Computed values

| Compound | Symmetry | Theory | Result |
|---|---|---|---|
| ZrOsTe | F-43m | r²SCAN | B_0 161 GPa |
| Nb2Hf6Ba7O24 | R-3m, #166 | HSE06 | mass density 7.66 g cm⁻³; energy relative to the most stable decomposition products 10 meV per atom |